DFT-PBEsol run on rock-salt ThSe finished: logarithmic mean energy of the phonons that couple = 6.0 meV, product of λ and the phonons' mean square energy = 38 meV²
DFT-PBEsol run on BaSrBiSb2 (Imm2, no. 44) finished: logarithmic mean energy of the phonons that couple = 6.1 meV, London penetration depth without defects = 75 nm, coherence length without defects = 78 nm, spread of the superconducting gap over the Fermi surface = 68 %, product of λ and the phonons' mean square energy = 66 meV²
DFT-PBEsol run on BaCu2Ge2 (I4/mmm, no. 139) finished: logarithmic mean energy of the phonons that couple = 9.8 meV, London penetration depth without defects = 46 nm, coherence length without defects = 1087 nm, product of λ and the phonons' mean square energy = 87 meV²
DFT-PBEsol run on W2B (I4/m, no. 87) finished: logarithmic mean energy of the phonons that couple = 19.5 meV, London penetration depth without defects = 45 nm, coherence length without defects = 79 nm, spread of the superconducting gap over the Fermi surface = 43 %, product of λ and the phonons' mean square energy = 502 meV²
DFT-PBEsol run on Li2InPb2 (I4/mmm) finished: logarithmic mean energy of the phonons that couple = 5.7 meV, London penetration depth without defects = 43 nm, coherence length without defects = 273 nm, spread of the superconducting gap over the Fermi surface = 40 %, product of λ and the phonons' mean square energy = 93 meV²
DFT-PBEsol run on YBeSi (P63/mmc, no. 194) finished: logarithmic mean energy of the phonons that couple = 30.0 meV, product of λ and the phonons' mean square energy = 385 meV²
DFT-PBEsol run on LaSb3 (Pm-3m, no. 221) finished: logarithmic mean energy of the phonons that couple = 6.4 meV, London penetration depth without defects = 39 nm, coherence length without defects = 122 nm, spread of the superconducting gap over the Fermi surface = 24 %, product of λ and the phonons' mean square energy = 73 meV²
DFT-PBEsol run on Zr4PdP (P4/mcc, no. 124) finished: logarithmic mean energy of the phonons that couple = 14.5 meV, London penetration depth without defects = 85 nm, coherence length without defects = 174 nm, spread of the superconducting gap over the Fermi surface = 34 %, product of λ and the phonons' mean square energy = 154 meV²
DFT-PBEsol run on ThCoBN (P4/nmm) finished: logarithmic mean energy of the phonons that couple = 30.2 meV, product of λ and the phonons' mean square energy = 549 meV²
DFT-PBEsol run on Y2ReRu3 (P63/mmc, no. 194) finished: logarithmic mean energy of the phonons that couple = 15.0 meV, London penetration depth without defects = 83 nm, coherence length without defects = 26 nm, spread of the superconducting gap over the Fermi surface = 59 %, product of λ and the phonons' mean square energy = 229 meV²
DFT-PBEsol run on BaPt3Ge (P4mm, no. 99) finished: logarithmic mean energy of the phonons that couple = 10.1 meV, product of λ and the phonons' mean square energy = 27 meV²
DFT-PBEsol run on PdTeSe (P-3m1, no. 164) finished: logarithmic mean energy of the phonons that couple = 11.2 meV, London penetration depth without defects = 44 nm, coherence length without defects = 830 nm, product of λ and the phonons' mean square energy = 94 meV²
DFT-PBEsol run on Hf2NS (P63/mmc, no. 194) finished: logarithmic mean energy of the phonons that couple = 20.6 meV, London penetration depth without defects = 47 nm, coherence length without defects = 122 nm, spread of the superconducting gap over the Fermi surface = 42 %, product of λ and the phonons' mean square energy = 621 meV²
DFT-PBEsol run on NaSrBe2Ge2 (P63/mmc, no. 194) finished: logarithmic mean energy of the phonons that couple = 20.2 meV, London penetration depth without defects = 63 nm, coherence length without defects = 431 nm, spread of the superconducting gap over the Fermi surface = 108 %, product of λ and the phonons' mean square energy = 485 meV²
DFT-PBEsol run on LaTh2 (P4/nmm, no. 129) finished: logarithmic mean energy of the phonons that couple = 8.3 meV, London penetration depth without defects = 51 nm, coherence length without defects = 161 nm, spread of the superconducting gap over the Fermi surface = 23 %, product of λ and the phonons' mean square energy = 57 meV²
DFT-PBEsol run on Ra4AuHg2Tl (R-3m, no. 166) finished: logarithmic mean energy of the phonons that couple = 5.1 meV, London penetration depth without defects = 58 nm, coherence length without defects = 1344 nm, product of λ and the phonons' mean square energy = 17 meV²
DFT-PBEsol run on Sr2Cu2Ga (P-3m1, no. 164) finished: logarithmic mean energy of the phonons that couple = 9.2 meV, product of λ and the phonons' mean square energy = 43 meV²
DFT-PBEsol run on MoH2 (P63mc) finished: logarithmic mean energy of the phonons that couple = 24.7 meV, London penetration depth without defects = 38 nm, coherence length without defects = 656 nm, product of λ and the phonons' mean square energy = 1055 meV²
DFT-PBEsol run on Ba2SrCa (Fm-3m, no. 225) finished: logarithmic mean energy of the phonons that couple = 4.6 meV, product of λ and the phonons' mean square energy = 13 meV²
DFT-PBEsol run on Ba2CdZn (Fm-3m) finished: logarithmic mean energy of the phonons that couple = 7.4 meV, London penetration depth without defects = 50 nm, coherence length without defects = 1062 nm, product of λ and the phonons' mean square energy = 34 meV², depairing current density without defects = 4 MA/cm²
DFT-PBEsol run on LaGaAl (P-6m2, no. 187) finished: logarithmic mean energy of the phonons that couple = 11.8 meV, London penetration depth without defects = 66 nm, coherence length without defects = 419 nm, spread of the superconducting gap over the Fermi surface = 32 %, product of λ and the phonons' mean square energy = 118 meV²
DFT-PBEsol run on TiSiS (P4/nmm, no. 129) finished: logarithmic mean energy of the phonons that couple = 32.1 meV, product of λ and the phonons' mean square energy = 175 meV²
DFT-PBEsol run on KCo2As2 (I4/mmm, no. 139) finished: logarithmic mean energy of the phonons that couple = 16.4 meV, product of λ and the phonons' mean square energy = 87 meV²
DFT-PBEsol run on LaPtSi (I41md) finished: logarithmic mean energy of the phonons that couple = 12.1 meV, London penetration depth without defects = 92 nm, coherence length without defects = 42 nm, spread of the superconducting gap over the Fermi surface = 56 %